SrF3 in P2_1/m by DFT-r2SCAN -> electron density of states mass 11 m_e, effective density of conduction states at 300 K 9.1e+20 per cm³, distance to the next conduction band of its spin 0.00 eV, hole mass 7.1 m_e, hole density of states mass 5.8 m_e, effective density of valence states at 300 K 3.5e+20 per cm³